## Y2PN (space group P4/mmm)
DFT (LDA) results
bulk elastic modulus: 120 GPa